[r2SCAN+U] NiIrO4 (Cmmm): maximum local moment m_max = 1.60 μB, Js = 0.00 T, absolute DOS spin polarization at EF = 0.00 %, ferromagnetic stabilization energy relative to the lowest competing magnetic order = -11 meV per magnetic atom
[r2SCAN] ZnBeS2 (R3m): heat of formation = -1.05 eV per atom
[HSE06] Mg2Fe2Tc2O9 (P-3c1): calculated minimum vertical gap between the valence and conduction bands = 2.70 eV
[r2SCAN+rVV10] YBiHfO5 (P4mm): calculated minimum vertical gap between the valence and conduction bands = 3.16 eV
[r2SCAN] MnPdPt (Pm), (001) surface plane: surface energy per unit area = 1.84 J/m²
[r2SCAN] Mg2VRh5B2 (P4/mbm): calculated bandgap = 0.00 eV
[r2SCAN] BaVC (P42/mmc): maximum local moment m_max = 1.87 μB, Js = 0.00 T, absolute DOS spin polarization at EF = 0.00 %, ferromagnetic stabilization energy relative to the lowest competing magnetic order = -168 meV per magnetic atom
[r2SCAN+rVV10] CuSc2TeO6 (Cm): calculated bandgap = 0.00 eV
[r2SCAN+U+rVV10] Co2SnF6 (C2/c): net magnetization = 0.00 μ_B/atom
[r2SCAN] Mg3SnO5 (C2/m): heat of formation = -2.53 eV per atom
[r2SCAN] Li4AgNiO3 (P4/mmm) (remark: the magnetic order is undecided): net magnetization = 0.00 μ_B/atom
[r2SCAN] RbN (C2/m): calculated minimum vertical gap between the valence and conduction bands = 0.55 eV
[r2SCAN] CaHfGe2 (P21/m): heat of formation = -0.69 eV per atom
[PET-MAD, harmonic, on a structure that the potential relaxed and DFT didn't] ScTiPt2 (Cmcm): MLIP-predicted lowest ω_opt(Γ) (< 0 if imaginary) = 42 cm-1, MLIP highest zone-center phonon frequency without the non-analytical correction = 257 cm-1, lowest vibrational wavenumber among modes that double the unit cell (machine-learned force field, negative when imaginary) = -64 cm-1, imaginary soft-mode frequency from an ML potential (most negative value, 0 if none) = -64 cm-1, maximum phonon frequency (machine-learning potential) = 293 cm-1
[r2SCAN+U] ScMoO2 (C2/c): shear elastic modulus = 64 GPa, Young's modulus = 167 GPa
[r2SCAN+rVV10] ZrAg4As3 (P21/c): V/N = 18.3 Å3/atom